DFT results

1. CaRuRhP₂ (space group P4/nmm, no. 129): DFT-r2SCAN (remark: the magnetic order is undecided) maximum local magnetic moment 0.31 Bohr magnetons, magnetisation μ_0M 0.06 T, unsigned degree of spin polarisation at E_F 29 %, FM stabilisation energy against the most favourable competing order 0.4 meV per magnetic atom
2. Sr₂MgIrO₆ (space group I4/m, no. 87), transition: Néel: r2SCAN fit to orders paramagnetic Curie temperature θ_p by total-energy mapping of magnetic orders -462 K, spin-wave bandwidth from exchange constants fitted to magnetic orderings 56 meV, magnon speed from a fit to the energies of magnetic configurations 33.6 km/s
3. ThMnH₃ (space group P4/mmm, no. 123): DFT-r2SCAN volume per atom 10.5 Å³ per atom
4. V₅Sn₂Si (space group I4/mcm, no. 140): DFT-r2SCAN volumetric mass density 6.79 g/cm^3, cohesive energy (E_coh) 4.56 eV per atom, D(E_F) 0.48 per eV per atom
5. Zn2Si2AsP3 (space group P2221): r2SCANh calculated direct band gap 1.81 eV, volumetric mass density 3.78 g/cm^3, ΔE vs. competing phases 6 meV per atom
6. NaNiSn3 (space group Pm-3m): DFT-r2SCAN formation enthalpy 0.07 eV per atom
7. Ba₃WO₃(BO₃)₂ (space group R3m, no. 160): DFT-r2SCAN calculated direct band gap 2.82 eV
8. CdClF (space group Imma, no. 74): DFT-r2SCAN volume per atom 21.4 Å³ per atom